- kesterite SnBeCu2S4: DFT-HSE06 computed least direct gap 1.87 eV, density 4.28 g/cm³, energy above competing phases -6 meV/atom
- HoAlGe in Cmcm: rev-vdW-DF2 formation energy -0.68 eV per atom
- Ag2AlBSe4 in I-4: DFT-HSE06 computed least direct gap 2.41 eV, density 5.39 g/cm³, energy above competing phases 32 meV/atom
- monoclinic dithallium tritelluride in C2/c: Boltzmann equation in r²SCAN mean width of the phonons, as a share of their frequency, in r2SCAN at 300 K 17.7 %